Calculated properties

When the Ge (001)/ScNiSi interface is calculated with r2SCAN, the interfacial energy is 0.61 J/m^2.

When LaZn5 (0001) deposited on La4Ti3O12 (0001) is calculated with r²SCAN+rVV10, the closest atomic contact across the interface is 2.06 Å and the potential step due to the interface dipole is 2.43 eV.

When Ag(111) on TiSi(001) (FeB structure) is calculated with r²SCAN+rVV10, the ideal work of separation (W_sep) is 2.10 J/m^2, the adhesion energy W_ad (capped at twice the metal's surface energy) is 2.10 J/m^2, the contact angle is 46 degrees and the interfacial separation is 2.07 Å.

When P4/nmm AcOBr(001) on P-4m2 InGaSb2(001) [zincblende (100)] is calculated with r²SCAN+rVV10 with HSE06 band edges, the valence-band offset (film minus the substrate) is -3.21 eV and the conduction-band offset (film minus the substrate) is 1.86 eV.

We ran r²SCAN+rVV10 on Sb2Te (0001) deposited on AlP (110) (remark: this method failed a lab check: work of separation) and found that its separation work is 0.46 J/m^2.

We ran r²SCAN+rVV10 on Ca (110) deposited on rhombohedral LaAlO3 (10-14) (remark: this method failed a lab check: work of separation) and found that its separation work is 1.72 J/m^2.

When Na2S5 (110) deposited on MgGeN2 (010) is calculated with r²SCAN+rVV10, the separation work is 0.80 J/m^2, the closest atomic contact across the interface is 1.72 Å and the potential step due to the interface dipole is -1.00 eV.

When Ni (100) deposited on AlF3 (01-12) is calculated with r²SCAN+rVV10, the closest atomic contact across the interface is 1.99 Å and the potential step due to the interface dipole is 0.08 eV.